Simulation summary

RPBE//rev-vdW-DF2 predicts that surface-bound CH3C(CH2)NH2 on aluminum-terminated NiAl(100) (remark: the same calculation in rev-vdW-DF2 missed its lab check on binding energies) has a harmonic free energy of adsorption at 10 Pa (200 °C) of -0.15 eV, a harmonic free energy of adsorption at 10 Pa (300 °C) of 0.14 eV and a harmonic free energy of adsorption at 10 Pa (400 °C) of 0.44 eV.
r2SCAN+rVV10//rev-vdW-DF2 gives Al(acac)I2 adsorbed on Al/Cu-terminated θ-CuAl2(101) (acac: acetylacetonate) (remark: the same calculation in rev-vdW-DF2 missed its lab check on binding energies; some starts fell apart, so it may be short-lived) a harmonic free energy of adsorption at 10 Pa (200 °C) of 0.30 eV, a harmonic free energy of adsorption at 10 Pa (300 °C) of 0.62 eV and a harmonic free energy of adsorption at 10 Pa (400 °C) of 0.95 eV.
optB88-vdW//rev-vdW-DF2 gives AlI adsorbed on the Al/Cu-terminated (001) surface of η2-CuAl, indexed with b < c < a (remark: the same calculation in rev-vdW-DF2 missed its lab check on binding energies) a harmonic free energy of adsorption at 10 Pa (200 °C) of -0.89 eV, a harmonic free energy of adsorption at 10 Pa (300 °C) of -0.65 eV and a harmonic free energy of adsorption at 10 Pa (400 °C) of -0.41 eV.
optB88-vdW//rev-vdW-DF2 predicts that SiH3N(CH3)2 adsorbed on the (010) surface of NiSi with mixed Ni/Si termination (lattice parameters b < a < c) (remark: the same calculation in rev-vdW-DF2 missed its lab check on binding energies; some starts fell apart, so it may be short-lived) has a harmonic free energy of adsorption at 10 Pa (200 °C) of -0.11 eV, a harmonic free energy of adsorption at 10 Pa (300 °C) of 0.19 eV and a harmonic free energy of adsorption at 10 Pa (400 °C) of 0.49 eV.
r2SCAN+rVV10//rev-vdW-DF2 predicts that the cyclo-CH2CH2CH2CH2CH2 adsorption structure on Rh(100) (remark: the same calculation in rev-vdW-DF2 missed its lab check on binding energies) has a harmonic free energy of adsorption at 10 Pa (200 °C) of 0.30 eV, a harmonic free energy of adsorption at 10 Pa (300 °C) of 0.54 eV and a harmonic free energy of adsorption at 10 Pa (400 °C) of 0.78 eV.
r2SCAN+rVV10//rev-vdW-DF2 gives the cyclo-C(CO)CHCHCHCH adsorption structure on Ir(100) (remark: the same calculation in rev-vdW-DF2 missed its lab check on binding energies) a harmonic free energy of adsorption at 10 Pa (200 °C) of -3.14 eV, a harmonic free energy of adsorption at 10 Pa (300 °C) of -2.84 eV and a harmonic free energy of adsorption at 10 Pa (400 °C) of -2.54 eV.
rev-vdW-DF2 predicts that ZrCpCl3 adsorbed on Al-terminated D023-ZrAl3(110) (remark: this method missed its lab check on binding energies) has a harmonic free energy of adsorption at 10 Pa (200 °C) of -0.18 eV, a harmonic free energy of adsorption at 10 Pa (300 °C) of 0.11 eV and a harmonic free energy of adsorption at 10 Pa (400 °C) of 0.40 eV.
optB88-vdW//rev-vdW-DF2 predicts that cyclo-C(CH2CH3)(SiI3)CHCHCHCH adsorbed on the Co/Si-terminated CoSi2(110) surface (remark: the same calculation in rev-vdW-DF2 missed its lab check on binding energies) has a harmonic free energy of adsorption at 10 Pa (200 °C) of 0.13 eV, a harmonic free energy of adsorption at 10 Pa (300 °C) of 0.43 eV and a harmonic free energy of adsorption at 10 Pa (400 °C) of 0.72 eV.